DFT results

Si: silicon with 2 B, 1 F and 1 H added, and 1 Si removed, in charge state −1, structure 87a6b8 | PBEsol | ΔE vs. initial structure: -1.37 eV